Computed values

A surface N atom (bonded to 2 H and 2 Si; donating 2 H bonds to N; 1.4 Å below the adsorbate-free surface's top heavy atom) beside the adsorbed product of the step N-H* + MoCl5 → N-MoCl4* + HCl on β-Si3N4(0001) with 6.0 NH2 and 6.0 NH per nm² (coverage 0.67 per nm²) was studied in PBEsol ΔSCF on r2SCAN+rVV10 geometries (remark: its lab check passed, but had no case like this; the product may have lower forms), where its core-level N 1s binding energy (from the vacuum level of the adsorbate-free surface, calibrated to one measured line) equals 403.04 eV and its core-level N 1s binding-energy shift (relative to the substrate's own line) equals 2.49 eV.

Within r2SCAN ΔSCF on r2SCAN+rVV10 geometries, an N atom (in C4H15HfN2O3Si; bonded to 2 C, Si and Hf) of the adsorbed product of the step Hf-O-H* + SiH(NMe2)3 → Hf-O-SiH(NMe2)2* + HNMe2 (earlier: HfCl4 binds at O-H and loses Cl as HCl, then H2O replaces the grafted group's Cl with OH, releasing HCl (three times)) on (101) face of alpha-cristobalite SiO₂ carrying 4.9 hydroxyls per square nanometre as single silanols (adsorbed at an areal density of 0.61/nm²) (remark: its lab check passed, but had no case like this; the product may have lower forms) is found to have a core-level N 1s binding energy (from the vacuum level of the adsorbate-free surface, calibrated to one measured line) of 404.84 eV.